{"compound": "BaMnSn₂Se₄", "space_group": "Cmcm, No. 63", "method": "r2SCAN+rVV10", "effective electron mass in the c direction [m_e]": 0.59, "electron effective mass me* along the a direction [m_e]": 0.72, "conduction-band effective mass along b [m_e]": 0.81}
{"compound": "ZnGa₂Sn₂", "space_group": "P4/mbm, No. 127", "method": "r²SCAN", "plasma frequency [eV]": 7.06, "√⟨v_F²⟩ [×10⁵ m/s]": 10.6, "product of resistivity and mean free path [×10⁻¹⁶ Ω m²]": 11.1, "smallest intraband plasma frequency [eV]": 6.85, "maximum plasma energy ħω_p [eV]": 7.47, "product of resistivity and electron mean free path along the most favourable axis [×10⁻¹⁶ Ω m²]": 9.60}
{"compound": "Sr₂Mg(BO₃)₂", "space_group": "R3̄m, No. 166", "method": "r²SCAN", "DOS effective mass md* of the conduction band [m_e]": 0.55, "effective conduction band density of states (300 K) [cm⁻³]": 1e+19, "ΔE to next CB [eV]": 0.65, "effective mass (holes) [m_e]": 1.3, "hole density-of-states effective mass [m_e]": 1.6, "VB effective density of states at 300 K [cm⁻³]": 5e+19}
{"compound": "Cs₃Na₂Cl₅", "space_group": "Immm, No. 71", "method": "r2SCAN + spin-orbit coupling", "valence-band spin splitting [meV]": 0.00, "k-linear spin-splitting coefficient of the valence band [eV Å]": 0.00, "SOC-induced conduction-band spin splitting [meV]": 0.00, "coefficient α of the linear-in-k spin splitting in the conduction band [eV Å]": 0.00}
{"compound": "GdHBrCl", "space_group": "P6̄m2, No. 187", "method": "r2SCAN+rVV10", "magnetization M [μB per atom]": 0.00}
{"compound": "C₁₂H₁₂N₂O₂", "space_group": "P2₁/c, No. 14", "method": "r2SCAN+rVV10", "K0 [GPa]": 15}
{"compound": "Fe₅Ge", "space_group": "Cmmm, No. 65", "method": "r²SCAN", "logarithmic derivative of the magnetic moment with respect to volume": 0.59, "bulk modulus [GPa]": 164}
{"compound": "CrMn₂", "space_group": "P3̄m1, No. 164", "method": "r²SCAN", "L* value": 61, "CIELAB a* (+ red, − green)": 2, "colour coordinate b*": -12, "chroma in the CIE L*a*b* colour space": 12}